Hf₂Ti₄SiGeO₁₆ in #71; LAK (remark: doubtful: it includes the strain energy of another functional's geometry); energy of mixing from HfTi2GeO8 and HfTi2SiO8 in the Cmmm structure 2.143 meV/atom